| Crystal | Space group | Case | Method | Remark | Electron affinity χ [eV] | lab value |
|---|---|---|---|---|---|---|
| In3Ga2P3Sb2 | Cm | (010) surface, 4.2 Å film | HISS | - | 3.41 | - |
| (0 1 0)-oriented BeZnS2 surface | Cm, no. 8 | 9.0 Å film | PBEsol | - | 3.62 | - |
| (0 1 0)-oriented CaYO2Cl surface | C2/m, no. 12 | 5.9 Å film | r2SCAN | - | 1.24 | - |
| (1 1 0)-oriented ordered Cd0.5Hg0.5Te surface | I-42d, no. 122 | 9.2 Å film | r2SCAN+D3(BJ)-ATM | - | 3.98 | - |
| CsInBr3 | R-3 | (10-10) surface, 7.0 Å film | GAM | - | 3.49 | - |
| (10-10)-oriented K2HfH6 surface | P-62m, no. 189 | 21.7 Å film | HSE06 | doubtful | 0.57 | - |
| (1 0 0)-oriented Ca3HfZr2N6 surface | C2/m, no. 12 | 21.1 Å film | HSEsol | - | 2.48 | - |
| Sn2Pt2SSe7 | Cm, no. 8 | ultrathin sheet, 2 layers | HSE03 | doubtful | 4.61 | - |
| LiTlCl4 | C2/m | sheet, 3 layers | TASK | - | 5.42 | - |
| LiScF4 | I41/a | (001) surface, 12.5 Å film | LDA | - | 3.40 | - |
| P2WO8 | P-3m1 | sheet, 2 layers | r2SCAN | - | 8.14 | - |
| (0 0 1)-oriented CoPSe surface | Pbca, no. 61 | 16.6 Å film | HSE06 | - | 4.23 | - |
| (1 1 0)-oriented Ta2S3 surface | P2_1/m, no. 11 | 8.6 Å film | HSE03 | doubtful: this k-mesh is coarse for a metal | 2.98 | - |
| α-Rb2Te | Pnma | (010) surface, 5.5 Å film | HISS | - | 0.86 | Rb2Te (phase not stated): electron affinity = 0.5 eV |
| Zn5S2SeTe2 | Cm | (010) surface, 8.1 Å film | HSE12 | - | 3.06 | - |
| (11-20)-oriented SnGe4Se2Te3 surface | R3m, no. 160 | 4.1 Å film | MS-PBEl | - | 3.88 | - |